reaction Ru(Me-amd)2(CO)2* → Ru(Me-amd)(CO)2* + Me-amd* on Ru(10-15) precovered with 5.9 O per nm², 1.69 nm² cell, Me-amd: N,N'-dimethylacetamidinate | harmonic transition-state theory on optB88-vdW//rev-vdW-DF2 (remark: the same calculation in rev-vdW-DF2 missed its lab check on clean surfaces' barriers; the layer rearranges into a higher form than its reference, and a lower one may exist; the search may have missed a lower arrangement of the layer; may be too fast, as any rise to the separated fragments isn't counted) | log10 k_fwd (s⁻¹) at 200 °C 12.2 | log10 k_fwd (s⁻¹) at 300 °C 12.3 | log10 k_fwd (s⁻¹) at 400 °C 12.3 | log10(sr) at 300 °C, with sr the reactive sticking coefficient without blocking by the layer 0.0
thermal ALD of Al3Sc on Al/Sc-terminated Al3Sc(111) from ScCp2Cl, then AlH3(N(CH3)3), doses: 10 Pa for 2 s then 100 Pa for 10 s, with 5 s purges | a mean-field microkinetic model on r2SCAN+rVV10//rev-vdW-DF2 (worse than guessing on published processes) (remark: this model missed its lab check; the model has no sink for the precursor's carbon, so any that stays limits growth; saturation is unsure, as dense layers rebuild the surface; the cycles deposit an excess of the co-reactant's metal, with solid AlN favoured; the co-reactant alone keeps depositing its own metal) | net Al atom uptake per ALD cycle at 400 °C 20000 atoms/nm²
α-cristobalite SiO2(101) with 4.9 single silanols per nm², after adding 4.9 HCl per nm², one impact of a neutral 50 eV Ar atom, incident along the normal, aimed at a point 0.1 Å from the highest Si atom, on a line that passes 1.42 Å from Cl 2.3 Å above the top and 0.07 Å from H 0.8 Å above the top, slab at 0 K, depths below the host's highest atom, negative above it | r2SCAN molecular dynamics (remark: one trajectory, not a mean) | instantaneous separation r between the projectile and its nearest neighbour at 0.8 fs 3.70 Å | instantaneous separation r between the projectile and its nearest neighbour at 5 fs 3.11 Å | instantaneous separation r between the projectile and its nearest neighbour at 9.2 fs 2.56 Å | instantaneous separation r between the projectile and its nearest neighbour at 13.4 fs 2.08 Å | instantaneous separation r between the projectile and its nearest neighbour at 17.7 fs 1.81 Å | instantaneous separation r between the projectile and its nearest neighbour at 22.4 fs 1.87 Å
lone Ge ad-atom on Al(111) | transition-state theory on PBEsol (remark: the same calculation in r2SCAN+rVV10 missed its lab check on barriers; the saddle is unconfirmed; the prefactor is assumed, and may be tenfold off; only a scale, as the barrier is under 3 kT) | hopping rate per path in the easiest direction at 25 °C 1.5e+12 s⁻¹ | hopping rate per path in the easiest direction at 100 °C 2.5e+12 s⁻¹ | hopping rate per path in the easiest direction at 250 °C 4.8e+12 s⁻¹ | hopping rate per path in the easiest direction at 400 °C 7.4e+12 s⁻¹
In substituted at the Ta position in non-crystalline TaC, averaged over sites | PBEsol on r2SCAN geometries (remark: not checked against measurements; a learned potential made the glass; other atoms move most in some hops; some hops don't start from their lowest state; only 2 sites gave a value; sites were chosen for an easy hop of the host's atom) | barrier to jump into a neighbouring Ta vacancy 0.47 eV
adsorbate-free β-Ga₂O₃(010), C atom (bonded to 3 H and C) of intact adsorbed EtSH, areal coverage of 0.73 per square nanometer | HSE06 ΔSCF on r2SCAN+rVV10 geometries (remark: not checked against measurements; the surface is metastable, as it has a lower form; at best metastable, as a reacted form is lower) | C 1s binding energy shift relative to C bonded to 3 H and C in gas-phase ethanethiol 0.07 eV
AlN, calcium substitutional on aluminum (Ca_Al), charge +1, spin 1, about Cs symmetry, nucleus: Al with 4 N at 1.86 to 1.91 Å, 1.91 Å from the atom with the most spin, mean of 2 alike | HSE06 (remark: the isotropic part lacks core polarization) | smallest-magnitude principal value of the ²⁷Al hyperfine tensor -11.7 MHz | ²⁷Al principal hyperfine constant Aii (middle in magnitude) -13.0 MHz | largest-magnitude principal value of the ²⁷Al hyperfine tensor -13.2 MHz
bare hexagonal La₂O₃(0001), ordered monolayer of the sulfonic acid C8H18O3S (R-SO3H → RSO3* + H*, R = octyl, H* on a surface anion), grafting density 4.99 molecules/nm², 2 per simulation cell | r2SCAN+rVV10 on rev-vdW-DF2 geometries (remark: this kind of calculation missed its lab check; such changes were mostly too negative; includes a rearrangement of the surface) | coating-induced work function change Δφ from the vacuum level shift under flat-band conditions -1.53 eV
H₂O₂(ads) → 2 OH(ads) on Ir(111) with 9.7 preadsorbed O atoms per nm², periodic surface cell of 1.03 square nanometres | harmonic transition-state theory on r2SCAN+rVV10//rev-vdW-DF2 (remark: the same calculation in rev-vdW-DF2 missed its lab check on clean surfaces' barriers; the layer rearranges into a higher form than its reference, and a lower one may exist; a structure isn't fully relaxed; the search may have missed a lower arrangement of the layer) | log10 k_fwd (s⁻¹) at 200 °C 10.7 | log10 k_fwd (s⁻¹) at 300 °C 11.1 | log10 k_fwd (s⁻¹) at 400 °C 11.3 | common logarithm of the rate constant of the back reaction in s⁻¹ per site, at 300 °C and unit coverages -5.6
the aqueous cleavage of the Si-Ge bond of Si(GeH3)2(OH)-GeH3 (a cluster model of SiGe) by acid hydrolysis with H3O⁺, 3 further explicit waters, etchant at 1 mol/L, an alternative to the lowest path found, associative path | ωB97M-V/C-PCM//B3LYP-D4 (remark: this method missed its lab check; probably too high, as the hydronium must stay beside the bond; ωB97M-V's barriers for Ge and SiGe are far above those from measured etch rates) | free energy of activation ΔG_act (25 °C, max. rise from reactants or any prior minimum) 163.0 kJ/mol
the second intermediate in the aqueous cleavage of the B-O bond of BF2-OSi(OH)3 (a cluster model of borosilicate glass) by OH⁻ with N(CH3)4⁺, 3 further explicit waters, etchant at 1 mol/L, its parts already together, associative path; at this point: adduct | ωB97M-V/SMD//B3LYP-D4 | Wiberg bond order between the central B and the leaving O 0.46 | intrinsic atomic orbital (IAO) charge on the B center 0.96 e | IAO partial charge of the leaving oxygen atom -0.80 e
MgCp2 adsorbed on amorphous HfO2 with 6.7 F per nm², molecular adsorption, coverage 0.84 nm⁻² | RPBE-D3//r2SCAN+rVV10 (remark: not checked against measurements; partly dissociated, with a bond stretched by over 18%; one small patch, and a learned potential made the glass; the surface is metastable, as it has a lower form; a bond of the surface opens) | E_slab+ads − E_slab − E_ads,free -1.29 eV
B migration along the Σ5 (210)[001] symmetric tilt grain boundary in fcc Rh | RPBE (remark: the same calculation in r2SCAN missed its lab check) | Q along [001] (formation + migration) 1.32 eV | Q along [12̄0] (formation + migration) 1.83 eV | activation energy in the easiest direction minus the bulk value -0.73 eV | segregation-corrected activation energy difference, Qgb + E_seg − Q_bulk (easiest direction) -1.76 eV
3C-CSi, carbon-oxygen pair (C_Si–O_C), 3C polytype, charge +1, C3v symmetry, local vibrational mode: the highest of 2, mostly of atoms other than the defect's C and O, in a phonon gap | HSE06 at r2SCAN's lattice (remark: its lab check passed, but had no case like this) | ω_harm 727 1/cm
amorphous In₃GaZn₂O₈ with an amorphous HfO₂ overlayer, O atom (bonded to 3 Hf at 2.04 to 2.12 Å; 1.3 Å from the defect's centre; 5.4 Å into the amorphous HfO2 from the interface) at an O vacancy (charge +2; 5.5 Å into the amorphous HfO2 from the interface) in a stack | HSE06 ΔSCF (remark: atoms' shifts narrowly missed their lab check; one small model of the interface; includes a wider rearrangement of the stack; atoms move off their sites) | O 1s CLS vs. mean BE inside defect-free a-HfO₂ 0.31 eV
H-MoTe₂ (one layer) over a polar α-In₂Se₃-prototype Ga₂Te₃ monolayer, 2×2 on √3×√3 cells, rotated by 30°, the polar layer strained to fit, the polar layer's dipole towards H-MoTe2, which lies on its fourfold side | r2SCAN+rVV10 (remark: not checked against measurements) | valence band offset (H-MoTe2's edge minus the polar layer's) -0.548 eV | valence band edge of H-MoTe2 relative to the vacuum below the polar layer -5.905 eV | conduction band offset (H-MoTe2's edge minus the polar layer's) 0.258 eV | conduction band edge of H-MoTe2 relative to the vacuum below the polar layer -4.718 eV
w-ZnO:Cd with Cd at 8.33% of cation sites, (0001) thin film, in-plane biaxial strain 0%, one Zn₄₄Cd₄O₄₈ quasirandom supercell, homogeneous ferroelectric switching along the path through the planar h-BN-like configuration | r²SCAN (remark: the same calculation in r2SCAN+rVV10 missed its lab check; real films switch at far lower fields) | theoretical intrinsic coercivity from the steepest slope of the polarization-reversal path, forward 28.0 MV/cm | Ec,int from the path's maximum slope, backward direction 28.0 MV/cm
amorphous InGaO_x (In/Ga = 1/2), In atom (bonded to 6 O; 3.35 Å from the defect) at interstitial H (charge -1; as H on metal; nearest metals Ga at 1.7 Å, Ga at 1.9 Å, In at 3.3 Å, Ga at 3.4 Å and Ga at 3.4 Å) | HSE06 on r2SCAN geometries (remark: such values missed their lab check, which had only other elements; a learned potential made the glass; usually not the lowest form at this charge; the sign means little, as η is near 1) | nuclear quadrupole interaction constant C_Q(¹¹⁵In) -218 MHz
HfO₄Zr (space group Pc), gallium-vacancy pair (Ga_Hf–V_O), O site, 2 Hf + 1 Zr neighbours at a mean 2.11 Å, net moment 1 μB at charge -2 and 0 μB at charge -3 | r²SCAN (remark: it has rearranged away from the named sites; the host also self-traps holes; such energies were too low in their lab check) | vertical PL energy, valence band hole captured by the defect at q = -3 3.60 eV
amorphous Ga-Zn oxide (Ga:Zn = 1:2), O atom (bonded to 2 Ga and 1 Zn; 1.87 Å from the defect) at interstitial H (charge -1; as a hydroxyl; nearest metals Ga at 2.3 Å, Zn at 2.4 Å, Ga at 2.6 Å, Ga at 2.7 Å and Zn at 2.8 Å) | LAK on r2SCAN geometries (remark: such values missed their lab check; a learned potential made the glass; it may ionize in a larger cell; metals trap two of the electrons, and in HSE06 such forms are almost never as stable as charge +1) | ¹⁷O quadrupole coupling constant (C_Q) 5.25 MHz
amorphous Ga-Zn oxide (Ga:Zn = 1:5), O atom (neighbours Ga at 1.85 Å (which has 4 O), Zn at 1.95 Å (4 O), Zn at 1.98 Å (4 O), Zn at 2.29 Å (5 O)), defect-free, quenched sample 6, 1 eV broadening, energy scale calibrated to ZnO's measured peak | LAK with a full core hole on r2SCAN geometries (remark: not checked against measurements; a learned potential made the glass) | O K-edge XANES peak height (absolute cross section, peak 1 of 3) 1.09 Mb | cross section at the 2nd of 3 maxima in the O K-edge NEXAFS 1.01 Mb | O K-edge absorption cross section at the 3rd of 3 peaks 0.45 Mb
hydrogenated a-SiCN containing 21 atom % H (Si₄₆N₃₂C₂₆H₂₈ supercell), one Xe atom, at one cell's bottleneck, in a ring of 10 Si, 6 C and 4 N atoms, centred 1.83 Å from the nearest atom of the undisturbed glass, closest contact Xe to H 2.49 Å | PBE0-D3(BJ) on r2SCAN+rVV10 geometries (remark: not checked against measurements; the glass is a bond-switching model) | gas permeation barrier, taken as the maximum insertion energy along the easiest path through the glass with respect to the free gas 1.36 eV
RuAl(110), Al/Ru-terminated: CH* → C* + H* | r2SCAN+rVV10//rev-vdW-DF2 (remark: not checked against measurements; the slab's lower magnetic state isn't used) | ΔE_rxn (species adsorbed separately) -0.11 eV
H₂O adsorbed on CH₂CHCHCH₂-precovered Mo(110) with 1.8 CH₂CHCHCH₂ per nm², periodic surface cell of 1.12 square nanometres | rev-vdW-DF2 (remark: this method missed its lab check on clean surfaces; the layer has a lower arrangement that the search missed) | chemisorption or physisorption energy (negative if bound) -0.60 eV | coverage-induced change in adsorption energy from the clean surface (positive if weaker) 0.08 eV